Simulation summary

formula  space group  theory  magnitude of the Cu quadrupole coupling constant [MHz]  highest nuclear quadrupole resonance frequency of copper [MHz]  main component Vzz of the EFG tensor at Te [×10²¹ V/m²]  Te-site field-gradient asymmetry parameter
SrCu(TeO₃)₂  C2/c  r²SCAN+U  40.8  20.4  -44.3  0.24